DFT results

β-Ga2O3 (C2/m), vacancy of Ga next to interstitial H, on the Ga site with 4 O neighbours at a mean 1.84 Å, net spin 2 μB at charge 0 and 1 μB at charge -1, in a metastable form at charge 0; hybrid DFT (HSE06) (remark: one charge is never the lowest (negative U); the spin is unsure; the carrier changes its orbital on the way; such barriers missed their lab check, and real ones can be far lower); electron capture barrier from Marcus theory (initial charge state 0) 0.71 eV